Simulation summary

* O/H-Ge(111) (one H atop every surface Ge, 14.4 O per nm²), removal of one surface atom as GeO(g), in-plane supercell area: 1.25 nm2: HSE06//r2SCAN+rVV10 (remark: not checked against measurements; a rebuilt layer, which a real surface needn't reach; an upper bound) removal energy (at the easiest site found, with any ligands taken from the surface) 2.76 eV
* GaN(0001) (0.75 ML OH and 0.25 ML H2O filling the Ga top sites) + 3.8 HCl adsorbed per nm², removal of one surface atom as NH3(g), in-plane supercell area: 1.05 nm2: rev-vdW-DF2//r2SCAN+rVV10 (remark: not checked against measurements; a rebuilt layer, which a real surface needn't reach; an upper bound; the polar slab has an unscreened field; the starting surface has a lower form) removal energy (at the easiest site found, with any ligands taken from the surface) 1.30 eV
* initially bare hexagonal La2O3(0001) surface with 2 F in place of each of 1.7 O per nm², removal of one surface atom as LaF3(g), in-plane supercell area: 1.20 nm2: RPBE//r2SCAN+rVV10 (remark: not checked against measurements; an upper bound) removal energy (at the easiest site found, with any ligands taken from the surface) 3.86 eV
* Br adsorbed on clean ZrN(100), coverage 4.8 nm⁻², removal of one surface atom as ZrBr4(g), in-plane supercell area: 0.84 nm2: r2SCAN+rVV10 (remark: not checked against measurements; an upper bound) removal energy (at the easiest site found, with any ligands taken from the surface) 6.77 eV
* fluorinated m-ZrO2(001) (7.5 bridging F nm⁻²) after exchange of 5.6 O nm⁻² for 2 F apiece, removal of one surface atom as ZrF4(g), in-plane supercell area: 1.07 nm2: rev-vdW-DF2//r2SCAN+rVV10 (remark: not checked against measurements; an upper bound) removal energy (at the easiest site found, with any ligands taken from the surface) 2.70 eV
* initially bare InP(110), after adsorbing 2.7 F per nm², removal of one surface atom as InF3(g), 1.47 nm² cell: RPBE//r2SCAN+rVV10 (remark: not checked against measurements; a rebuilt layer, which a real surface needn't reach; an upper bound) removal energy (at the easiest site found, with any ligands taken from the surface) 4.31 eV
* initially bare Si0.5Ge0.5(100), with buckled dimers (p(2×2)), after adsorbing 13.1 F per nm², removal of one surface atom as SiF4(g), 1.23 nm² cell: RPBE//r2SCAN+rVV10 (remark: not checked against measurements; a rebuilt layer, which a real surface needn't reach; an upper bound; one random arrangement of the alloy) removal energy (at the easiest site found, with any ligands taken from the surface) 1.17 eV
* SrO-terminated tetragonal SrTiO3(001), initially clean, with 9.9 HCl nm⁻² adsorbed, removal of one surface atom as SrCl2(g), in-plane supercell area: 1.21 nm2: HSE06//r2SCAN+rVV10 (remark: not checked against measurements; a rebuilt layer, which a real surface needn't reach; an upper bound) removal energy (at the easiest site found, with any ligands taken from the surface) 3.00 eV
* initially bare Rh(100), after adsorbing 7.0 Cl per nm², removal of one surface atom as RhCl3(g), 1.15 nm² cell: rev-vdW-DF2//r2SCAN+rVV10 (remark: not checked against measurements; an upper bound; r2SCAN+rVV10's magnetism here may be an artefact) removal energy (at the easiest site found, with any ligands taken from the surface) 6.41 eV
* Br/Al(100) with 6.3 Br atoms nm⁻² adsorbed on the originally clean surface, removal of one surface atom as AlBr3(g), in-plane supercell area: 1.27 nm2: rev-vdW-DF2//r2SCAN+rVV10 (remark: not checked against measurements; a rebuilt layer, which a real surface needn't reach; an upper bound) removal energy (at the easiest site found, with any ligands taken from the surface) 1.73 eV
* rearranged OH-terminated amorphous Ta2O5 after adsorption of 0.8 HCl/nm², removal of one surface atom as H2O(g), in-plane supercell area: 1.27 nm2: rev-vdW-DF2//r2SCAN+rVV10 (remark: not checked against measurements; an upper bound; one patch of a glass that a learned potential made; the starting surface has a lower form) removal energy (at the easiest site found, with any ligands taken from the surface) 1.24 eV
* α-quartz SiO2(10-10) with 7.6 vicinal silanols per nm², after adsorbing 1.5 HF per nm², removal of one surface atom as H2O(g), in-plane supercell area: 1.31 nm2: RPBE//r2SCAN+rVV10 (remark: not checked against measurements; an upper bound) removal energy (at the easiest site found, with any ligands taken from the surface) 0.17 eV
* O/Ag(111) with 1.2 O atoms nm⁻² adsorbed on the originally clean surface, removal of one surface atom as Ag(g), in-plane supercell area: 0.86 nm2: rev-vdW-DF2//r2SCAN+rVV10 (remark: not checked against measurements; an upper bound) removal energy (at the easiest site found, with any ligands taken from the surface) 3.32 eV
* Cl-adsorbed β-Si3N4(0001) (rearranged, initially bare, 9.3 atoms/nm²), removal of one surface atom as SiCl4(g), in-plane supercell area: 1.50 nm2: RPBE//r2SCAN+rVV10 (remark: not checked against measurements; a rebuilt layer, which a real surface needn't reach; an upper bound) removal energy (at the easiest site found, with any ligands taken from the surface) -0.74 eV
* Cl adsorbed on clean In0.5Ga0.5As(110), coverage 16.5 nm⁻², removal of one surface atom as GaCl3(g), in-plane supercell area: 1.46 nm2: RPBE//r2SCAN+rVV10 (remark: not checked against measurements; a rebuilt layer, which a real surface needn't reach; an upper bound; the alloy is an ordered stand-in) removal energy (at the easiest site found, with any ligands taken from the surface) -0.26 eV
* 4H-SiC(000-1) surface with every top-layer C capped by one H, after 9.2 H per nm² are exchanged for F, removal of one surface atom as CF4(g), in-plane supercell area: 0.98 nm2: HSE06//r2SCAN+rVV10 (remark: not checked against measurements; a rebuilt layer, which a real surface needn't reach; an upper bound; on the hexagonally stacked one of this polytype's two terraces; this coverage is unstable against its neighbours, or a lower structure was missed) removal energy (at the easiest site found, with any ligands taken from the surface) 13.55 eV
* Si(111), with one OH on each top Si atom, removal of one surface atom as Si(g), in-plane supercell area: 1.15 nm2: HSE06//r2SCAN+rVV10 (remark: not checked against measurements; an upper bound) removal energy (at the easiest site found, with any ligands taken from the surface) 7.08 eV
* F adsorbed on clean GaAs(110), coverage 22.2 nm⁻², removal of one surface atom as AsF3(g), in-plane supercell area: 1.35 nm2: HSE06//r2SCAN+rVV10 (remark: not checked against measurements; a rebuilt layer, which a real surface needn't reach; an upper bound) removal energy (at the easiest site found, with any ligands taken from the surface) 1.44 eV
* N/Ir(100) with 3.4 N atoms nm⁻² adsorbed on the originally clean surface, removal of one surface atom as Ir(g), in-plane supercell area: 1.18 nm2: r2SCAN+rVV10 (remark: not checked against measurements; a rebuilt layer, which a real surface needn't reach; an upper bound) removal energy (at the easiest site found, with any ligands taken from the surface) 8.01 eV
* initially bare NbN(100), after replacing 2.6 N per nm² by O, removal of one surface atom as NbO2(g), 0.78 nm² cell: rev-vdW-DF2//r2SCAN+rVV10 (remark: not checked against measurements; a rebuilt layer, which a real surface needn't reach; an upper bound) removal energy (at the easiest site found, with any ligands taken from the surface) 7.53 eV
* surface obtained from clean α-Al2O3(1-102) by exchanging 4.1 O/nm² for 2 F apiece, removal of one surface atom as AlF3(g), in-plane supercell area: 1.22 nm2: HSE06//r2SCAN+rVV10 (remark: not checked against measurements; a rebuilt layer, which a real surface needn't reach; an upper bound) removal energy (at the easiest site found, with any ligands taken from the surface) 3.96 eV
* fluorinated anatase TiO2(101), with 5.2 terminal F and 5.2 bridging F per nm², after adsorbing 3.4 HF per nm², removal of one surface atom as H2O(g), in-plane supercell area: 1.16 nm2: HSE06//r2SCAN+rVV10 (remark: not checked against measurements; a rebuilt layer, which a real surface needn't reach; an upper bound) removal energy (at the easiest site found, with any ligands taken from the surface) 0.93 eV
* I/Ru(0001) with 4.0 I atoms nm⁻² adsorbed on the originally clean surface, removal of one surface atom as RuI3(g), in-plane supercell area: 0.76 nm2: r2SCAN+rVV10 (remark: not checked against measurements; an upper bound) removal energy (at the easiest site found, with any ligands taken from the surface) 11.17 eV
* reconstructed clean β-Ga2O3(010) surface after adsorption of 10.2 HCl molecules per nm², removal of one surface atom as H2O(g), in-plane supercell area: 1.37 nm2: r2SCAN+rVV10 (remark: not checked against measurements; a rebuilt layer, which a real surface needn't reach; an upper bound) removal energy (at the easiest site found, with any ligands taken from the surface) 1.62 eV
* Cl adsorbed on clean RuAl(110), coverage 12.0 nm⁻², removal of one surface atom as RuCl4(g), in-plane supercell area: 1.00 nm2: r2SCAN+rVV10 (remark: not checked against measurements; a rebuilt layer, which a real surface needn't reach; an upper bound; r2SCAN+rVV10's magnetism here may be an artefact) removal energy (at the easiest site found, with any ligands taken from the surface) 7.40 eV
* initially clean m-WO3(001) after O → 2 Br exchange at 2.8 O sites per nm², removal of one surface atom as WO2Br2(g), in-plane supercell area: 1.08 nm2: r2SCAN+rVV10 (remark: not checked against measurements; an upper bound) removal energy (at the easiest site found, with any ligands taken from the surface) 3.70 eV
* initially bare cubic TaN(100), after adsorbing 5.2 H per nm², removal of one surface atom as TaH(g), 0.77 nm² cell: rev-vdW-DF2//r2SCAN+rVV10 (remark: not checked against measurements; an upper bound; r2SCAN+rVV10's magnetism here may be an artefact; the slab may be too thin; the starting surface has a lower form) removal energy (at the easiest site found, with any ligands taken from the surface) 9.12 eV
* rearranged form of bare C54-TiSi2(001), after adsorbing 5.1 I per nm², removal of one surface atom as TiI(g), 1.57 nm² cell: RPBE//r2SCAN+rVV10 (remark: not checked against measurements; a rebuilt layer, which a real surface needn't reach; an upper bound) removal energy (at the easiest site found, with any ligands taken from the surface) 5.33 eV
* initially bare AlN(10-10), after adsorbing 8.6 F per nm², removal of one surface atom as AlF3(g), 0.93 nm² cell: r2SCAN+rVV10 (remark: not checked against measurements; a rebuilt layer, which a real surface needn't reach; an upper bound) removal energy (at the easiest site found, with any ligands taken from the surface) 5.56 eV
* Br/Pd(111) with 7.6 Br atoms nm⁻² adsorbed on the originally clean surface, removal of one surface atom as Pd(g), in-plane supercell area: 0.79 nm2: rev-vdW-DF2//r2SCAN+rVV10 (remark: not checked against measurements; a rebuilt layer, which a real surface needn't reach; an upper bound; its electronic state is in doubt; r2SCAN+rVV10's magnetism here may be an artefact) removal energy (at the easiest site found, with any ligands taken from the surface) 4.28 eV
* I/Au(100) with 3.0 I atoms nm⁻² adsorbed on the originally clean surface, removal of one surface atom as AuI(g), in-plane supercell area: 1.34 nm2: r2SCAN+rVV10 (remark: not checked against measurements; an upper bound) removal energy (at the easiest site found, with any ligands taken from the surface) 3.84 eV
* O-adsorbed diamond(100) (θ = 7.9 O/nm², clean starting surface: 2×1, symmetric dimers), removal of one surface atom as CO(g), in-plane supercell area: 1.01 nm2: rev-vdW-DF2//r2SCAN+rVV10 (remark: not checked against measurements; a rebuilt layer, which a real surface needn't reach; an upper bound; r2SCAN+rVV10's magnetism here may be an artefact) removal energy (at the easiest site found, with any ligands taken from the surface) 2.32 eV